PBEsol+SOC gives Ga2Fe2Ge in P-3m1 (remark: not the ground state) a DOS within ~0.2 eV of E_F of 0.903 states/eV per atom, a highest spin magnetic moment among all atomic sites of 1.710 μ_B and a largest magnitude of the atomic orbital moment μ_L of 0.050 μ_B.
r2SCAN+D3(BJ)-ATM predicts that Ga2Se2Te in I41md has a one-third of the trace of the high-frequency dielectric tensor of 6.251, an orientationally averaged refractive index in the long-wavelength limit of 2.500 and an optical anisotropy Δn (n_e − n_o) of -0.095.
rVV10 predicts that solid hydrogen peroxide (HO) in P41212 (remark: without LO-TO splitting) has a highest phonon wavenumber at q = 0 (without LO–TO splitting) of 3188 1/cm.
MS2 predicts that Sn3InAu2 in P-4m2 has a mean atomic volume of 24.1 Å3/atom.
MACE-MPA-0 (machine-learned potential) gives TaRuCu4 in F-43m a longitudinal sound velocity v_l (polycrystalline) of 5.139 km s⁻¹, a shear sound speed (polycrystalline) of 2.589 km s⁻¹ and a Debye temperature (elastic) of 370.5 K.
r2SCAN gives Tl2AgKO2 in Cm (remark: without LO-TO splitting) a highest phonon wavenumber at q = 0 (without LO–TO splitting) of 373 1/cm.
vdW-DF-C09 gives BaNaAs in F-43m a mean atomic volume of 33.9 Å3/atom.
HSE06 predicts that ordered CdSiP0.5SbAs0.5 in C2 has a mean atomic volume of 26.2 Å3/atom.
optB88-vdW gives RhZrHf2 in P4/mmm (uniaxial strain ∥ [110]: -0.8%) a DOS within ~0.2 eV of E_F of 0.933 states/eV per atom, an average band velocity magnitude at E_F of 3.522 10⁵ m/s, a strain energy per atom of 0.480 meV/atom and a uniaxial stress (+ tensile, − compressive) of -0.968 GPa.
PBEsol predicts that BiScKCsS4 in P2/m has a ΔE_f of -1.30 eV atom⁻¹.
HSE06 predicts that MgHgSn2P4 in I-4 has a computed smallest direct gap of 1.313 eV.
r2SCAN gives ordered In0.5Al0.5As0.75Sb0.25 in Amm2 a cell parameter a of 4.232 Å, a unit-cell parameter b of 8.516 Å, a lattice constant c of 12.03 Å, a density of 4.827 g/cm³ and an avg. NN distance r_NN of 2.549 Å.